{"compound": "Al1 Ga1 N4 Y2", "space_group": "P3m1", "method": "HSE06+BSE", "refractive index at 589 nm with excitons": 2.667}